DFT results

According to HSEsol, triclinic Mg7Cd8BeTe8Se8 (space group P1, triclinic) has a formation energy from the elements of -0.87 eV per atom.

At the HSE06 hybrid DFT level, ilmenite FeTiO3 (space group R-3, rhombohedral) shows a calculated band-gap energy of 2.31 eV.

At the r2SCAN+U+rVV10 level, the (103) surface of CaCu2O4 (space group I41/amd) shows a surface energy σ of 0.68 J m⁻².

According to r2SCAN+rVV10, the (110) surface of chalcopyrite CdSiAs2 (space group I-42d) has an ionization potential of 5.45 eV.

According to the study of doping limits (r2SCAN+rVV10, against HSE06's band edges), orthorhombic NaAlP2S6 (space group Fdd2, orthorhombic) has an n-type doping limit below the conduction band minimum of 1.24 eV and an EF − EV at the p-type doping limit of 0.80 eV.

At the r2SCAN meta-GGA level, orthorhombic CaSn2O3 (space group Pnma, orthorhombic) shows a formation energy from the elements of -1.95 eV per atom.

According to HSE06 hybrid DFT, monoclinic HgZn2Se3 (space group Cc, monoclinic) has a calculated band-gap energy of 1.44 eV.

At the r2SCAN, an upper bound level, cubic BiMg2O4 (space group Fd-3m, cubic) shows a polar well depth of 0.0 meV atom⁻¹ and a ferroelectric switching barrier of 0.0 meV atom⁻¹.